Calculated properties

We ran r²SCAN on rhombohedral Zn2Be2MgTe5 (#160) and found that its softest optical mode frequency at q = 0 (negative if unstable) is 29.13 1/cm, its average κL at 300 K is 11.77 W/m·K, its in-plane (⊥ c) lattice thermal conductivity at 300 K is 14.00 W/m·K and its κl,avg (300 K, no isotope scattering) is 12.47 W/m·K. When B19 IrW (biaxial ε∥ = +0.75%, (100) plane) is calculated with HSE, the softest optical mode frequency at q = 0 (negative if unstable) is 74.33 1/cm. We ran r²SCAN+D3(BJ) on trigonal PbHfSe3Te (#156) and found that its softest optical mode frequency at q = 0 (negative if unstable) is 17.47 1/cm. We ran HSE on phi-In2Ag (biaxial ε∥ = -3%, (001) plane) and found that its softest optical mode frequency at q = 0 (negative if unstable) is 50.50 1/cm. We ran MACE-MPA-0 (machine-learned potential) on orthorhombic AlGaPSb (#24) and found that its softest optical mode frequency at q = 0 (negative if unstable) is 86.99 1/cm. When hexagonal Al3Cu2La (#191) is calculated with GGA-PBEsol, the softest optical mode frequency at q = 0 (negative if unstable) is 112.4 1/cm, the e-ph resistivity at 300 K (I ∥ ab) is 17.83 μΩ-cm, the c-axis electron-phonon resistivity at 300 K is 17.78 μΩ-cm, the λ is 0.293 and the average distance an electron travels between collisions at 300 K is 10.33 nm. We ran SevenNet-0 (machine-learned potential) on cubic PbFeRuZr (#216) and found that its softest optical mode frequency at q = 0 (negative if unstable) is 72.75 1/cm. When monoclinic TiNa2O3 (#15) is calculated with r²SCAN, the softest optical mode frequency at q = 0 (negative if unstable) is 149.6 1/cm, the mean electronic dielectric constant ε∞ is 3.060 and the static refractive index n(0) averaged over directions is 1.749. When monoclinic Ag2SiSe3 (#14) ([010] axis strained by -3.6%, remaining dimensions unchanged) is calculated with PET-OMat-S (machine-learned potential), the softest optical mode frequency at q = 0 (negative if unstable) is 18.34 1/cm. We ran AM05 on L12 Pd3Ti (#221) and found that its softest optical mode frequency at q = 0 (negative if unstable) is 146.5 1/cm. We ran GGA-PBEsol on monoclinic Ga2CuLiSe2S2 (#5) (biaxial ε∥ = +1.2%, (010) plane) and found that its softest optical mode frequency at q = 0 (negative if unstable) is 70.80 1/cm. We ran SevenNet-l3i5+D3(BJ) (machine-learned potential) on orthorhombic In4GaP2As3 (#44) and found that its softest optical mode frequency at q = 0 (negative if unstable) is 45.39 1/cm. We ran GGA-PBEsol on Sr2MgZn (P4mm) and found that its softest optical mode frequency at q = 0 (negative if unstable) is 57.30 1/cm, its e-ph resistivity at 300 K (I ∥ ab) is 38.83 μΩ-cm, its c-axis electron-phonon resistivity at 300 K is 37.88 μΩ-cm, its λ is 0.434 and its average distance an electron travels between collisions at 300 K is 5.983 nm. We ran r²SCAN on orthorhombic Ga2In2AsSb3 (#25) and found that its softest optical mode frequency at q = 0 (negative if unstable) is 41.31 1/cm. We ran EAM (force field) on alpha-PtTi (biaxial ε∥ = -1%, (001) plane) and found that its softest optical mode frequency at q = 0 (negative if unstable) is 58.46 1/cm. When In4AlP4Sb (R3m) is calculated with GGA-PBEsol, the softest optical mode frequency at q = 0 (negative if unstable) is 35.28 1/cm.